formula & space group & functional & result & measured \\
\hline
Ga2S3 & R-3m & r²SCAN+rVV10 shifted to the HSE06 gap & refractive index at long wavelengths 2.92; electronic permittivity 8.50; refractive index at 589 nm 3.01; birefringence at long wavelengths 0.013; birefringence at 589 nm 0.097; onset of direct absorption at 1 per μm 1.50 eV & Ga2S3 (β, monoclinic, Cc): size of the birefringence = 0.0239 (single crystal); Ga2S3 (γ, F-43m): electronic permittivity = 5.8 (298 K, infrared reflectivity) \\
LaO6RuSrZn & Pc & r²SCAN shifted to the HSE06 gap & refractive index at long wavelengths 2.34; electronic permittivity 5.50; refractive index at 589 nm 2.50; birefringence at long wavelengths 0.021; birefringence at 589 nm 0.039; Abbe number 8.7 & - \\
Rb3Y3PaSe8 & R-3m & r²SCAN+rVV10 shifted to the HSE06 gap & refractive index at long wavelengths 2.15; electronic permittivity 4.63; refractive index at 589 nm 2.26; birefringence at long wavelengths 0.127; birefringence at 589 nm 0.167; onset of direct absorption at 1 per μm 2.28 eV & - \\
BrHRa & P4/nmm & r²SCAN+rVV10 shifted to the HSE06 gap & refractive index at long wavelengths 1.90; electronic permittivity 3.62; refractive index at 589 nm 1.94; birefringence at long wavelengths 0.009; birefringence at 589 nm 0.008; Abbe number 30 & - \\
AsNaSe3 & P21 & r²SCAN+rVV10 shifted to the HSE06 gap & refractive index at long wavelengths 2.93; electronic permittivity 8.60; refractive index at 589 nm 3.27; birefringence at long wavelengths 0.777; birefringence at 589 nm 0.651; onset of direct absorption at 1 per μm 1.49 eV & - \\
FeO6PaPt & P-31c & r²SCAN+U shifted to the HSE06 gap & refractive index at long wavelengths 2.50; electronic permittivity 6.25; refractive index at 589 nm 2.67; birefringence at long wavelengths 0.152; birefringence at 589 nm 0.154; Abbe number 10 & - \\
Br8Cu2HfK & P-1 & r²SCAN+rVV10 shifted to the HSE06 gap & refractive index at long wavelengths 2.25; electronic permittivity 5.05; refractive index at 589 nm 1.86; birefringence at long wavelengths 0.476; birefringence at 589 nm 0.592; onset of direct absorption at 1 per μm 0.95 eV & - \\
Ag3Ce2NaS6 & C2/m & r²SCAN shifted to the HSE06 gap & refractive index at long wavelengths 3.03; electronic permittivity 9.17; refractive index at 589 nm 3.33; birefringence at long wavelengths 0.361; birefringence at 589 nm 0.691; onset of direct absorption at 1 per μm 1.49 eV & - \\
CoF12P2 & P-1 & r²SCAN+U+rVV10 shifted to the HSE06 gap & refractive index at long wavelengths 1.44; electronic permittivity 2.07; refractive index at 589 nm 1.44; birefringence at long wavelengths 0.001; birefringence at 589 nm 0.001; Abbe number 110 & - \\
AgF6MgRh & P-31c & r²SCAN shifted to the HSE06 gap & refractive index at long wavelengths 1.64; electronic permittivity 2.68; refractive index at 589 nm 1.67; birefringence at long wavelengths 0.015; birefringence at 589 nm 0.011; Abbe number 22 & - \\
MnCmGe2O7 & Cmme & r²SCAN+U shifted to the HSE06 gap & refractive index at long wavelengths 1.97; electronic permittivity 3.89; refractive index at 589 nm 2.02; birefringence at long wavelengths 0.101; birefringence at 589 nm 0.109; Abbe number 28 & - \\
K2S2SeV & P-1 & r²SCAN+rVV10 shifted to the HSE06 gap & refractive index at long wavelengths 2.18; electronic permittivity 4.75; refractive index at 589 nm 2.46; birefringence at long wavelengths 0.333; birefringence at 589 nm 0.658; onset of direct absorption at 1 per μm 2.13 eV & - \\
Ba(O2)F & Cm & r²SCAN shifted to the HSE06 gap & refractive index at long wavelengths 1.70; electronic permittivity 2.88; refractive index at 589 nm 1.88; birefringence at long wavelengths 0.238; birefringence at 589 nm 0.443; onset of direct absorption at 1 per μm 2.22 eV & - \\
Cs2F6NiS & I4/mmm & r²SCAN+U shifted to the HSE06 gap & refractive index at long wavelengths 1.66; electronic permittivity 2.75; refractive index at 589 nm 1.68; birefringence at long wavelengths 0.177; birefringence at 589 nm 0.195; Abbe number 38 & - \\
BrCl3HgK2 & R-3m & r²SCAN+rVV10 shifted to the HSE06 gap & refractive index at long wavelengths 1.69; electronic permittivity 2.85; refractive index at 589 nm 1.73; birefringence at long wavelengths 0.034; birefringence at 589 nm 0.042; Abbe number 24 & - \\
F5KSe & Pnma & r²SCAN shifted to the HSE06 gap & refractive index at long wavelengths 1.54; electronic permittivity 2.37; refractive index at 589 nm 1.55; birefringence at long wavelengths 0.110; birefringence at 589 nm 0.116; Abbe number 51 & - \\